Simulation summary

Within r2SCAN ΔSCF on r2SCAN+rVV10 geometries, a surface Co atom (bonded to 9 Co, and to C of the adsorbate; level with the adsorbate-free surface's top heavy atom; one of 8 alike) beside the adsorbed product of the step AlMe* → Al* + Me* (earlier: AlMe3 monomer dissociates at its bond to Me, then the fragment gives Me to the face) on bare Co(0001) (coverage 1.19 per nm²) (remark: its lab check passed, but had no case like this; the product may have lower forms; about the mean of a spin-split line) is found to have a core-level Co 2p3/2 binding-energy shift (relative to the substrate's own line) of -0.06 eV, an initial-state part of the Co 2p3/2 shift (relative to the substrate's own line) of -0.07 eV and a final-state (screening) part of the Co 2p3/2 shift (relative to the substrate's own line) of 0.01 eV.